Computed values

Calculations on ZrO2:Sc,W (6.25 and 3.12 cat%, respectively) in the monoclinic P21/c phase (stress-free, one quasi-random Zr29Sc2WO64 cell) with r2SCAN+rVV10 yield a mean net Bader charge of Sc of 2.12 e, a mean net Bader charge of Zr of 2.68 e, a mean net Bader charge of W of 3.13 e and a mean net Bader charge of O of -1.33 e.
With r2SCAN+rVV10, we obtain for antipolar orthorhombic ZrO2 (Pbca) with 3.12% of the cations replaced by Sc and 1.56% of the anions by H (stress-free, one quasi-random Zr31ScO63H cell) a mean net Bader charge of Sc of 2.11 e, a mean net Bader charge of Zr of 2.69 e, a mean net Bader charge of O of -1.35 e and a mean net Bader charge of H of -0.65 e.
With r2SCAN+rVV10, we obtain for polar orthorhombic (Pca21) Hf0.5Zr0.5O2 with Sc on 12.5% of the cation sites and compensating vacancies on 3.12% of the O sites (clamped to the polar phase's (001) plane at -2% biaxial strain, in its own lowest orientation, one quasi-random Hf14Zr14Sc4O62 cell) a mean net Bader charge of Sc of 2.12 e, a mean net Bader charge of Hf of 2.72 e, a mean net Bader charge of Zr of 2.68 e and a mean net Bader charge of O of -1.36 e.